Calculated properties

amorphous InGaZnO4 of low density (5.24 g/cm³), O atom (bonded to 2 In and 1 Ga at 1.85 to 2.13 Å) (the lower in coupling of 2 such), defect-free, quenched sample 8; r2SCAN (remark: such values missed their lab check; a learned potential made the glass); ¹⁷O quadrupolar coupling constant C_Q 3.13 MHz; quadrupole asymmetry parameter η 0.15